DFT results

According to r²SCAN+rVV10 with HSE06 band edges, lithium in an interstitial position in 2H-MoTe2 (atoms exchanged with reservoirs of the pure elements) (remark: a lower state may be missing; not checked against measurements) has an E_form (EF at midgap) of -0.70 eV and a most stable charge state with the Fermi level at midgap of 1 e.
According to rev-vdW-DF2 with HSE06 band edges, a rhodium-on-aluminum substitution in AlIn3As4 (space group P-43m) (chemically ordered alloy, elemental reservoirs (Δμi = 0 for all species)) (remark: not checked against measurements) has an E_form (EF at midgap) of 2.14 eV and a most stable charge state with the Fermi level at midgap of 1 e.
At the r²SCAN+rVV10 with HSE06 band edges level, an erbium-on-lead substitution in rock-salt PbS (atoms exchanged with reservoirs of the pure elements) (remark: the guest's 4f shell is frozen; not checked against measurements) shows an E_form (EF at midgap) of -4.14 eV and a most stable charge state with the Fermi level at midgap of 1 e.
At the HSE06 hybrid DFT level, a scandium-on-lithium substitution in ferroelectric TaLiO3 (space group R3c) (atoms exchanged with reservoirs of the pure elements) (remark: a hybrid suits this metal reservoir poorly; not checked against measurements) shows an E_form (EF at midgap) of -4.56 eV, a most stable charge state with the Fermi level at midgap of 2 e and a defect formation energy ΔHD,q (q = +2, EF = EV) of -9.99 eV.
At the r²SCAN+rVV10 with HSE06 band edges level, a cobalt-on-bismuth substitution in paraguanajuatite (Bi2Se3) (atoms exchanged with reservoirs of the pure elements) (remark: not checked against measurements) shows an E_form (EF at midgap) of 1.25 eV and a most stable charge state with the Fermi level at midgap of -1 e.
At the HSE06 hybrid DFT level, phosphorus in an interstitial position in tetragonal TiBaO3 (space group P4mm) (atoms exchanged with reservoirs of the pure elements) (remark: the perfect host is probably unstable at 0 K; a lower state may be missing; an unsure finite-size correction; not checked against measurements) shows an E_form (EF at midgap) of -0.12 eV.
According to rev-vdW-DF2 with HSE06 band edges, a gadolinium-on-arsenic substitution in As2Se3 (space group C2/m) (Wyckoff position 4i, 6-fold coordinated by Se at 2.68 Å on average, Δμi = 0 for all elements (elemental references)) (remark: the guest's 4f shell is frozen; not checked against measurements) has an E_form (EF at midgap) of -3.93 eV and a most stable charge state with the Fermi level at midgap of 0.00 e.
At the r²SCAN with HSE06 band edges level, a vanadium-on-gallium substitution in Al3GaP4 (space group P-43m) (chemically ordered alloy, elemental reservoirs (Δμi = 0 for all species)) (remark: not checked against measurements) shows an E_form (EF at midgap) of 0.76 eV and a most stable charge state with the Fermi level at midgap of 0.00 e.
At the r²SCAN with HSE06 band edges level, Sn on Al's site in Ga3AlP4 (space group P-43m) (an ordered alloy, with the pure elements as reservoirs) (remark: not checked against measurements) shows an E_form (EF at midgap) of 1.70 eV and a most stable charge state with the Fermi level at midgap of 1 e.
At the r²SCAN with HSE06 band edges level, Er on Dy's site in Dy2O3 (space group Ia-3) (on the 8a site with 6 O neighbours at a mean 2.28 Å, with the pure elements as reservoirs) (remark: the guest's 4f shell is frozen; not checked against measurements) shows an E_form (EF at midgap) of -0.11 eV and a most stable charge state with the Fermi level at midgap of 0.00 e.
At the HSE06 hybrid DFT level, Be on Ge's site in Ge4Se3S (space group P-1) (an ordered alloy, on the 2i site with 1 S + 2 Se neighbours at a mean 2.53 Å, with the pure elements as reservoirs) (remark: a lower state may be missing; not checked against measurements) shows an E_form (EF at midgap) of -0.74 eV, a most stable charge state with the Fermi level at midgap of 0.00 e and a defect formation energy ΔHD,q (q = 0, EF = EV) of -0.74 eV.
According to r²SCAN with HSE06 band edges, a cadmium-on-yttrium substitution in rhombohedral YOF (atoms exchanged with reservoirs of the pure elements) (remark: not checked against measurements) has an E_form (EF at midgap) of 6.90 eV and a most stable charge state with the Fermi level at midgap of -1 e.
According to r²SCAN+rVV10 with HSE06 band edges, a calcium-on-cadmium substitution in CdMg3Te4 (space group P-43m) (chemically ordered alloy, elemental reservoirs (Δμi = 0 for all species)) (remark: not checked against measurements) has an E_form (EF at midgap) of -1.93 eV and a most stable charge state with the Fermi level at midgap of 0.00 e.
According to r²SCAN with HSE06 band edges, a germanium-on-zirconium substitution in orthorhombic ZrPbO3 (atoms exchanged with reservoirs of the pure elements) (remark: not checked against measurements) has an E_form (EF at midgap) of 6.18 eV and a most stable charge state with the Fermi level at midgap of 0.00 e.
At the r²SCAN with HSE06 band edges level, titanium in an interstitial position in Al7BN8 (space group Cm) (chemically ordered alloy, elemental reservoirs (Δμi = 0 for all species)) (remark: a lower state may be missing; the guest may have taken a host atom's site; not checked against measurements) shows an E_form (EF at midgap) of 1.24 eV and a most stable charge state with the Fermi level at midgap of 2 e.
At the rev-vdW-DF2 with HSE06 band edges level, a germanium-on-antimony substitution in AlGaSb2 (space group P-4m2) (chemically ordered alloy, elemental reservoirs (Δμi = 0 for all species)) (remark: not checked against measurements) shows an E_form (EF at midgap) of 0.31 eV and a most stable charge state with the Fermi level at midgap of -1 e.
At the rev-vdW-DF2 with HSE06 band edges level, a carbon-on-phosphorus substitution in AlInP2 (space group P-4m2) (atoms exchanged with reservoirs of the pure elements) (remark: not checked against measurements) shows an E_form (EF at midgap) of 2.11 eV and a most stable charge state with the Fermi level at midgap of -1 e.
According to rev-vdW-DF2 with HSE06 band edges, Sc on Al's site in GaAl7N8 (space group Cm) (an ordered alloy, on the 2a site with 4 N neighbours at a mean 1.90 Å, with the pure elements as reservoirs) (remark: not checked against measurements) has an E_form (EF at midgap) of 0.20 eV and a most stable charge state with the Fermi level at midgap of 0.00 e.
At the rev-vdW-DF2 with HSE06 band edges level, interstitial Li in ScAl7N8 (space group Cm) (an ordered alloy, with the pure elements as reservoirs) (remark: a lower state may be missing; not checked against measurements) shows an E_form (EF at midgap) of 0.66 eV and a most stable charge state with the Fermi level at midgap of 1 e.
According to rev-vdW-DF2 with HSE06 band edges, Er on Al's site in InAl3As4 (space group P-43m) (an ordered alloy, with the pure elements as reservoirs) (remark: the guest's 4f shell is frozen; not checked against measurements) has an E_form (EF at midgap) of -0.08 eV and a most stable charge state with the Fermi level at midgap of 0.00 e.
According to HSE06 hybrid DFT, a lead-on-cadmium substitution in wurtzite CdSe (space group P63mc) (atoms exchanged with reservoirs of the pure elements) (remark: not checked against measurements) has an E_form (EF at midgap) of 1.16 eV, a most stable charge state with the Fermi level at midgap of 0.00 e, a defect formation energy ΔHD,q (q = +2, EF = EV) of 0.23 eV, a defect formation energy ΔHD,q (q = +1, EF = EV) of 0.49 eV and a defect formation energy ΔHD,q (q = 0, EF = EV) of 1.16 eV.
According to rev-vdW-DF2 with HSE06 band edges, a silicon-on-tin substitution in inverse spinel SnZn2O4 (space group P4122) (atoms exchanged with reservoirs of the pure elements) (remark: not checked against measurements) has an E_form (EF at midgap) of -2.77 eV and a most stable charge state with the Fermi level at midgap of 0.00 e.